Computed values

formula; system; theory; remark; result
the gas-phase reaction WCl5(SMe2) → WCl5 + Me2S; -; PBE0-D3(BJ); "this method missed its lab check; spin-orbit coupling is treated only roughly"; "enthalpy of bond dissociation at 298 K 97.4 kJ/mol; reaction entropy change at 298 K, 1 bar 167 J/(mol K)"
polar orthorhombic (Pca21) ZrO₂ with Sb on 18.8% of the cation sites and compensating vacancies on 4.69% of the O sites; zero stress, single Zr₂₆Sb₆O₆₁ SQS, homogeneous polarization switching via Pbcm, O ions crossing the cation planes; HSE06 on r2SCAN+rVV10 geometries; -; calculated electronic band gap (at the transition state) 3.16 eV
bare W(110); "reaction Hf(NMe2)4 → C8H23HfN4* + H* (by C-H scission; Hf(NMe2)4 = tetrakis(dimethylamido)hafnium) at a full inhibitor layer of p-toluidine (bound by toluidine → C7H8N* + ½ H2; 2.0 per nm²), less one molecule per cell,, 1.48 nm² cell"; r2SCAN+rVV10; not checked against measurements; "transition-state energy relative to the separated reactants -0.80 eV; activation barrier from the adsorbed state 0.36 eV; shift of the transition-state energy by the inhibitor, inhibited less uninhibited surface, each at its best site 2.82 eV; reaction energy before product desorption, relative to the separated reactants -2.25 eV"
hydroxylated α-Al₂O₃(0001) surface with 15.3 bridging OH groups per nm²; "surface O atom (bonded to H and 2 Al, and to Ti of the adsorbate; donating 2 H bonds to O; level with the adsorbate-free surface's top heavy atom; one of 3 alike) beside intact adsorbed TiBr4, adsorbed at an areal density of 0.73/nm²"; HSE06 ΔSCF on r2SCAN+rVV10 geometries; its lab check passed, but had no case like this; "O 1s XPS binding energy referred to the vacuum level of the surface before adsorption and calibrated to a single measured peak 535.96 eV; O 1s BE shift from the substrate signal 1.80 eV"